Calculated properties

With DFT (LDA), we obtain for Rb2Ag2SeTe (P-6m2) a formation energy per atom of -0.6 eV atom⁻¹.
Calculations on MnRuP4 (P2/m) with TM (remark: doubtful: it includes the strain energy of another functional's geometry) yield a formation energy per atom of -0.5 eV atom⁻¹.